* a-HfO2-coated a-Al2O3, Hf atom (bonded to 6 O at 1.92 to 2.23 Å; 3.0 Å from the defect's centre; 5.9 Å into the amorphous HfO2 from the other interface) at interstitial H (charge +1; 4.7 Å into the amorphous HfO2 from the interface) in a stack: HSE06 (remark: one small model of the interface) IAO partial charge on Hf in the ground state 1.54 e